DFT results

Ta2VC3 in Immm, (001)-oriented surface, t_film = 18.5 Å | PET-OMat-S (machine-learned potential) | surface energy: 2.94 J/m2
Ti2NbN3 in P-3m1, (10-10)-oriented surface, t_film = 10.4 Å | GGA-PBEsol | surface energy: 2.79 J/m2
face-centered cubic rhodium metal, (110)-oriented surface, t_film = 13.4 Å | DFT-LDA (remark: doubtful: it includes the strain energy of another functional's geometry) | surface energy: 3.10 J/m2
Ni2GeSi in Pmc21, (010)-oriented surface, t_film = 16.9 Å | GGA-PBE (remark: doubtful: it includes the strain energy of another functional's geometry) | surface energy: 1.92 J/m2
Al5PAs4 in I-4m2, (100)-oriented surface, t_film = 6.0 Å | PET-MAD-S 1.6 (machine-learned potential) | surface energy: 0.91 J/m2
Tl2VCS in P-6m2, (11-20)-oriented surface, t_film = 5.1 Å | r²SCAN+rVV10 (remark: doubtful: it includes the strain energy of another functional's geometry) | surface energy: 0.70 J/m2
BaCuGaP2 in I-4m2, (100)-oriented surface, t_film = 7.9 Å | GGA-PBE | surface energy: 0.54 J/m2
RhCo2 in P-3m1, (10-10)-oriented surface, t_film = 11.3 Å | RPBE (remark: doubtful: it includes the strain energy of another functional's geometry) | surface energy: 1.99 J/m2